Calculated properties

* an As dangling bond (backed by one Al, one Ga and one In) with added S near the interface of Al2O3 on As-terminated In0.5Ga0.5As(001), 0.8 Å into the In0.5Ga0.5As from interface 2, the lower As-terminated (001) face of In0.5Ga0.5As against Al2O3: HISS (remark: one site in one model; a lower structure may be missing; the passivant also bonds to other atoms; a nearby site is lower; a lower state of another sort isn't counted; the same calculation in HSE06 missed its lab check) (0/-1) charge transition level above the VBM of In0.5Ga0.5As 0.33 eV